r2SCAN+rVV10 predicts that adsorbed C2H2 on bare Rh(111) (coverage 1.01 × 10¹⁴ cm⁻², molecular state) has a ΔΦ_ads of -0.35 eV. LAK predicts that K2Cu5Te5 [Cmcm, orthorhombic] (structure optimized with r2SCAN, axes chosen so that c > b > a) (remark: without dispersion, so weakly bound layers or chains may lie too far apart) has a G/A (ballistic) across (001) of 0.0537 ×10¹⁵ S/m², a G/A (ballistic) across (100) of 0.275 ×10¹⁵ S/m², a G/A (ballistic) across (010) of 0.0163 ×10¹⁵ S/m², a G/A (ballistic) across (110) of 0.267 ×10¹⁵ S/m², a G/A (ballistic) across (101) of 0.270 ×10¹⁵ S/m² and a G/A (ballistic) across (011) of 0.0379 ×10¹⁵ S/m². CCSD(T)//ωB97X-D3(BJ) predicts that the process MoF3Cl(g) + e⁻ → MoF2Cl(g) + F⁺(g) + 2e⁻ (remark: not checked against measurements) has a thermochemical threshold at 0 K of 21.84 eV. rev-vdW-DF2//r2SCAN+rVV10 gives the reaction NH2(surface) + HBr(g) → Br(surface) + NH3(g) on AlN(0001), with NH2 on three in four of the top Al atoms and NH3 on the rest, after replacing 6.0 NH2 per nm² by Br (1.00 nm² cell) (remark: not checked against measurements; a rebuilt layer, which a real surface needn't reach; the polar slab has an unscreened field) a mean reaction energy between zero coverage and this coverage of -0.61 eV and a mean reaction energy between 3.0 nm⁻² and this coverage of -0.39 eV. LAK on r2SCAN geometries predicts that a Zn atom (bonded to 4 O; 2.78 Å from the defect) at an O vacancy holding one H (charge -1; as H on metal; the missing O was bonded to 1 Ga and 3 Zn; nearest metals Zn at 2.0 Å, Ga at 2.0 Å, In at 2.1 Å, Zn at 2.8 Å and Ga at 2.9 Å) in non-crystalline InGaZnO4 formed by cooling at 3 kelvin per picosecond (remark: such values missed their lab check; a learned potential made the glass; metals trap two of the electrons, and in HSE06 such forms are almost never as stable as charge +1) has a C_Q(⁶⁷Zn) of -29.8 MHz. binary-encounter-Bethe (BEB) theory on Hartree-Fock orbitals with an ωB97M-V threshold gives gaseous Rh(CO)(CNMe) (name: carbonyl(methyl isocyanide)rhodium) (remark: not checked against measurements; Hartree-Fock's electronic state may differ from DFT's) a maximum total electron-impact ionization cross section of 14.6 Å² and an electron energy at the peak of the ionisation cross section of 82 eV. RPBE on r2SCAN+rVV10 geometries predicts that a shorted capacitor of tetragonal (P4mm) BaTiO3 (001) between Cr(001) electrodes (16 cation planes thick, ending in TiO2 below and BaO above, bcc Cr strained to fit the film, single domain, polarized away from the top interface, reached by spontaneous reversal from the opposite polarity) (remark: not checked against measurements; carriers spilled into the film in r2SCAN+rVV10, so barriers and fields reflect a pinned band edge, not the interface) has an E_z in the film (+z along the out-of-plane polarization) of 1.7 MV/cm. r2SCAN+rVV10 gives a 4-layer stack of MoSe2 in AbA BcB CaC AcA stacking (sites lettered from the bottom, anions in capitals) (remark: not checked against measurements) an energy of the valence band top at the Gamma point measured from the vacuum level above of -5.271 eV, a proportion of the valence-band-edge state localised in layer 1 from the bottom of 5 %, a proportion of the valence-band-edge state localised in layer 2 from the bottom of 32 %, a proportion of the valence-band-edge state localised in layer 3 from the bottom of 49 %, a proportion of the valence-band-edge state localised in layer 4 from the bottom of 14 % and a conduction band minimum at 0.56 of the way along Γ–K relative to the top vacuum level of -4.150 eV. r²SCAN gives the C_Si–C_i pair in 4H-SiC [P6_3mc, hexagonal] (4H polytype, charge +1, Cs symmetry, local vibrational mode: the highest of 7, shared by the defect's C and C) a ¹²C→¹³C isotope shift of the harmonic frequency with both defect C atoms substituted of -55.0 cm⁻¹. r²SCAN predicts that a Ga atom (neighbours O at 1.84, 1.85, 1.87 and 1.88 Å; nearest metal In at 3.00 Å; 2.71 Å from the defect) at interstitial H (charge 0; as H on metal; nearest metals In at 2.2 Å, Ga at 2.7 Å, Ga at 2.9 Å, Zn at 3.0 Å and Zn at 3.0 Å) in amorphous mixed oxide of indium, gallium and zinc in the atomic proportions 1:3:2 (remark: a learned potential made the glass; this method's Ga and In couplings were 30 to 70% too small in two measured radicals; the isotropic part lacks core polarization; this form is never the stable one in HSE06) has an A_iso(⁶⁹Ga) of -21.8 MHz, a principal value of A(⁶⁹Ga) with the smallest magnitude of -21.2 MHz, a ⁶⁹Ga hyperfine principal value (intermediate in magnitude) of -21.8 MHz and a largest-magnitude principal component of the gallium-69 hyperfine interaction of -22.4 MHz. ωB97X-D3(BJ) gives gaseous CuF2⁻ (singlet, anion of: copper difluoride) a ZPE of 0.086 eV. r2SCAN+rVV10 gives a surface Ru atom (bonded to 9 Ru, and to Si of the adsorbate; level with the adsorbate-free surface's top heavy atom; one of 2 alike) beside intact adsorbed SiCl2 on clean Ru(0001) (surface concentration Γ = 0.99 nm⁻²) (remark: at best metastable, as a reacted form is lower) a min. Ru-Ru bond distance of 2.60 Å, a d_max(Ru–Ru) of 2.82 Å and a Ru–Si bond length to the adsorbate of 2.34 Å. PBEsol ΔSCF on r2SCAN+rVV10 geometries predicts that a surface O atom (bonded to H, and to Si of the adsorbate; donating an H bond to O; 1.8 Å above the adsorbate-free surface's top heavy atom) beside reacted SiHCl3 (split into Cl2H2OSi (with OH from the slab, with no bond to the surface) and Cl (on Si)) on Si(100)-(2×1), with one OH and one H on each dimer, and every OH on the same side of the row (coverage 0.85 per nm²) (remark: its lab check passed, but had no case like this; other products may be lower) has an O 1s binding energy (referenced to the vacuum level of the adsorbate-free surface, calibrated to one measured line) of 536.74 eV. B2GP-PLYP-D3(BJ)//ωB97X-D3(BJ) gives gaseous Mo(NtBu)2H (name: bis(tert-butylimido)hydridomolybdenum) (remark: not checked against measurements; lacks the spin-orbit correction) an E(neutral) − E(anion) with both at the neutral equilibrium geometry of 0.62 eV. PBEsol + Kubo-Greenwood gives randomly distributed substitutional Cu on Al sites in RhAl [Pm-3m, cubic] (Al-site fraction 24%, overall site fraction 11.8/100, no phonons, direction-averaged) (remark: not checked against measurements) a residual electrical resistivity of 40.2 μΩ cm and a residual resistivity per unit defect concentration of 3.4 μΩ cm per % of sites. ωB97M-V//ωB97X-D3(BJ) predicts that the reactant complex of the gas-phase ligand exchange AlCl3 + Al(N(CH3)2)3 → Al(N(CH3)2)Cl2 + Al(N(CH3)2)2Cl (spin multiplicity 1) (remark: not checked against measurements) has a ΔH(298 K) relative to separated reactants of -42.1 kJ mol⁻¹. scalar-relativistic MP2 gives an isolated system of two neutral rhodium atoms (lowest electronic state found, head-on collision, vs. center-of-mass energy) (remark: not checked against measurements; less sure, as one determinant describes the pair poorly) a minimum internuclear distance at a collision energy of 1000 eV of 0.693 Å. HSE06 ΔSCF on r2SCAN+rVV10 geometries gives an O atom (in CH3O3S; bonded to S; one of 2 alike) of reacted MeSO3H (split into CH3O3S (on Si) and H (on O)) on dehydrated amorphous SiO2 with strained, exposed Si sites and 1.4 free OH/nm² (surface concentration Γ = 0.69 nm⁻²) (remark: its lab check passed, but had no case like this; one small patch, and a learned potential made the glass; the surface is metastable, as it has a lower form; other products may be lower) an O 1s binding energy (referenced to the vacuum level of the adsorbate-free surface, calibrated to one measured line) of 538.32 eV and an O 1s BE shift from the substrate signal of 0.16 eV. DD-RSH-CAM predicts that Zn on Ge's site in GeSi3 [P-4m2] (an ordered alloy) (remark: may be too deep; a charge may not be stable; this method missed its lab check) has a (−/2−) defect level above the top of the valence band of 0.65 eV and a (−/2−) defect level below the bottom of the conduction band of 0.25 eV. harmonic transition-state theory on rev-vdW-DF2 gives the surface reaction Al(CH3)3Cl* + Ti(CH3)Cl2* ⟶ Ti(CH3)2Cl2* + Al(CH3)2Cl* on the Al-terminated Al3Ti(110) slab (remark: this method missed its lab check on barriers; the saddle is only one stage's, and another may be higher; DFT didn't follow the whole path) a log10 of the forward rate constant in s⁻¹ at 200 °C, per site at unit coverages of 10.5, a log10 of the forward rate constant in s⁻¹ at 300 °C, per site at unit coverages of 10.8 and a log10 of the forward rate constant in s⁻¹ at 400 °C, per site at unit coverages of 10.9. DD-PBE0 on HSE06 geometries gives a N_O center in cubic Y2O3 (charge 0, spin 1/2, about C1 symmetry, nucleus: O with 4 Y at 2.26 to 2.32 Å, 2.94 Å from the atom with the most spin) a Fermi contact hyperfine coupling a_iso of ¹⁷O of -3.84 MHz, an axial component of the ¹⁷O hyperfine tensor, (A∥ − A_iso)/2 of -3.26 MHz, a ¹⁷O quadrupolar coupling constant C_Q of -0.89 MHz and a Voronoi spin population of the atom of 0.018 electrons. rev-vdW-DF2 predicts that the band of the C-H stretch of CH bonded to three C (3 modes per cell) at the reacting site after the step C-H* + SiMe3(NMe2) → C-SiMe3* + HNMe2 on diamond(111), with one H on each top C atom (0.9 nm² cell) (remark: not checked against measurements; the product may have lower forms) has an absolute IR intensity A per cell (E-field perpendicular to the surface) of 0.0 km/mol. ωB97X-D3(BJ) gives the gas-phase oxidative addition Ru(cod)(CO)2 + H2 → RuH2(cod)(CO)2 (cod: 1,5-cyclooctadiene) a distance between the formerly bonded H atoms in the product of 2.00 Å, a residual Mayer bond order of the cleaved H-H bond in the product of 0.00, a Ru-H distance (shorter new bond in the product) of 1.60 Å, a Ru-H Mayer bond order (shorter new bond in the product) of 0.87, a Ru-H distance (longer new bond in the product) of 1.62 Å and a Ru-H Mayer bond order (longer new bond in the product) of 0.77. ωB97M-V//ωB97X-D3(BJ) gives the gas-phase dissociative ionization e⁻ + GeMeI3 → GeMeI2⁺ + I + 2 e⁻ (remark: not checked against measurements) a thermochemical threshold at 0 K of 9.75 eV.